DFT results

[r2SCAN+rVV10] monoclinic AuY4Te2Se (space group P2/m): small-sphere absorption in water over the 400–700 nm range = 19 μm²/μm³, small-sphere absorption in water over the 700–1350 nm range = 12 μm²/μm³